TPSS run on TiTa2NbC4 in P4/mmm, neutral Ta-on-Nb antisite, 32-atom cell finished: density of states within about 0.4 eV of the Fermi level = 0.318 states/eV per atom
r²SCAN+SOC run on Ta4Nb4CN3 in P3m1 finished: density of states within about 0.4 eV of the Fermi level = 0.402 states/eV per atom
PBEsol run on UFe6Ge6 in P6/mmm, Si substituting for Ge (site 3 of 3), 16.7% Si (remark: doubtful) finished: density of states within about 0.4 eV of the Fermi level = 1.256 states/eV per atom, spin polarisation near the Fermi level = -10.88 %, net spin moment of the cell = 9.033 μB
BEEF-vdW run on WTiC2 in P31m, Ta_{Ti} (3-fold site), 1-in-9 replacement finished: density of states within about 0.4 eV of the Fermi level = 0.465 states/eV per atom
r²SCAN+SOC run on Mo3B2 in P4/mbm, Si substituting for Mo (6-fold site), 1 in 18 finished: density of states within about 0.4 eV of the Fermi level = 0.470 states/eV per atom
r²SCAN run on ScHfIrRh in F-43m finished: density of states within about 0.4 eV of the Fermi level = 0.597 states/eV per atom
HSE06 run on Pt16ZrSn15 in P-6m2 finished: density of states within about 0.4 eV of the Fermi level = 0.294 states/eV per atom
optPBE-vdW run on CaCu3O4 in Pm-3n finished: density of states within about 0.4 eV of the Fermi level = 0.404 states/eV per atom